Computed values

LAK run on B2 MgAg (remark: not checked against measurements) finished: SF, summed over both spins = 33.2 Å⁻², average carrier speed at the Fermi level = 14.2 ×10⁵ m/s, density of states at the Fermi level = 0.269 states/(eV atom)